InCuNiHf (space group #164), Nb$_{Hf}$ defect, 1 of 8 replaced / r²SCAN / a 4.310 Å / c lattice constant 7.930 Å / mean distance between the dopant and its 14 nearest neighbours 2.921 Å / change in cell volume per atom -0.658 %
NpThO$_2$Se$_2$ (space group #74) / MACE-MPA-0 (machine-learned potential) / compression modulus 100 GPa
Pd$_2$Pt$_3$ (110) (space group #139), 3.9-Å-thick slab / r²SCAN / workfunction 5.6 eV
Al$_2$Ta$_3$C (space group #213), B$_{C}$ defect, 1 of 4 replaced / WC (remark: doubtful: it includes the strain energy of another functional's geometry) / energy of substitution 0.6 eV